r2SCAN+rVV10 run on AlN:Zn,Zr (8.33 and 8.33 cat%, respectively), layered hexagonal structure with the layers fixed flat, in-plane cell vectors of the wurtzite phase's (0001) plane scaled by -3% biaxial strain, one special quasi-random Al40Zn4Zr4N48 cell finished: effective coordination number of Al = 3.2, mean bond length of Al = 1.773 Å, effective coordination number of Zn = 3.1, mean bond length of Zn = 1.870 Å, effective coordination number of Zr = 3.6, mean bond length of Zr = 1.970 Å